compound; case; theory; remark; energy of the final state relative to the neutral site alone and H2 in the gas [eV]
V_O near the a-SiO2/a-InGaZnO4 interface, model 2; 1.2 Å into the amorphous InGaZnO4 from interface 1, total charge 0, reaction: the O vacancy + H2 → 2 H on its cations; r2SCAN; "one path at one site in one model; the products have a lower arrangement; not checked against measurements"; 0.44